Simulation summary

Compound & Space group & Case & Theory & Electron effective mass [m_e] \\
\hline
Ge$_{4}$SSe$_{3}$ & Pm, #6 & +0.5% (001) biaxial strain & rev-vdW-DF2 & 0.25 \\